Computed values

ZnEt2 adsorbed on GaAs(100)-(2×2), ending in As-S pairs, coverage 0.78 per nm², intact | r2SCAN+rVV10 (remark: at best metastable, as a reacted form is lower in r2SCAN+rVV10) | surface deformation energy 0.01 eV | adsorbate preparation energy 0.03 eV | adsorbate-surface interaction energy relative to the deformed fragments -0.89 eV | nonlocal correlation contribution to the adsorption energy (dispersion) -0.45 eV
tricarbonyl(1,3-cyclohexadiene)ruthenium adsorbed on Mo(110), with half a layer of O in threefold hollows (2×1), coverage 0.89 per nm², intact | r2SCAN+rVV10 (remark: a bond of the surface opens) | surface deformation energy 0.82 eV | adsorbate preparation energy 3.82 eV | adsorbate-surface interaction energy relative to the deformed fragments -6.95 eV
SiH2I2 adsorbed on bare bixbyite In2O3(111), coverage 0.56 per nm², intact | r2SCAN+rVV10 (remark: at best metastable, as a reacted form is lower in r2SCAN+rVV10) | surface deformation energy 0.76 eV | adsorbate preparation energy 1.96 eV | adsorbate-surface interaction energy relative to the deformed fragments -3.87 eV | nonlocal correlation contribution to the adsorption energy (dispersion) -0.43 eV | ΔZPE_ads 0.03 eV | highest harmonic vibrational frequency of the adsorbate 2028 1/cm
HNMe2 adsorbed on bare zinc-blende ZnS(110), undissociated, 0.82 molecules/nm² | r2SCAN+rVV10 | surface deformation energy 0.30 eV | adsorbate preparation energy 0.03 eV | adsorbate-surface interaction energy relative to the deformed fragments -1.81 eV | nonlocal correlation contribution to the adsorption energy (dispersion) -0.26 eV
PH3 on an initially clean (110) surface of InAs, undissociated, 0.64 molecules/nm² | r2SCAN+rVV10 | surface deformation energy 0.06 eV | adsorbate preparation energy 0.08 eV | adsorbate-surface interaction energy relative to the deformed fragments -0.84 eV | nonlocal correlation contribution to the adsorption energy (dispersion) -0.16 eV | ΔZPE_ads 0.06 eV | highest harmonic vibrational frequency of the adsorbate 2461 1/cm
SiH3(NMe2) adsorbed on fluorinated hexagonal La2O3(0001), with 15.0 F per nm², coverage 0.83 per nm², intact | r2SCAN+rVV10 (remark: one of several forms of this termination; the surface is metastable, as it has a lower form) | surface deformation energy 0.10 eV | adsorbate preparation energy 0.11 eV | adsorbate-surface interaction energy relative to the deformed fragments -1.22 eV | nonlocal correlation contribution to the adsorption energy (dispersion) -0.33 eV
HfCp(NMe2)3 adsorbed on hydroxylated β-Ga2O3(010), with 5.8 terminal OH and 5.8 bridging OH per nm², undissociated, 0.73 molecules/nm² | r2SCAN+rVV10 (remark: at best metastable, as a reacted form is lower in r2SCAN+rVV10) | surface deformation energy 0.14 eV | adsorbate preparation energy 0.12 eV | adsorbate-surface interaction energy relative to the deformed fragments -1.52 eV | nonlocal correlation contribution to the adsorption energy (dispersion) -0.70 eV
Si2H6 on an initially clean (110) surface of InP, undissociated, 0.68 molecules/nm² | r2SCAN+rVV10 | surface deformation energy 0.02 eV | adsorbate preparation energy 0.06 eV | adsorbate-surface interaction energy relative to the deformed fragments -0.71 eV | nonlocal correlation contribution to the adsorption energy (dispersion) -0.27 eV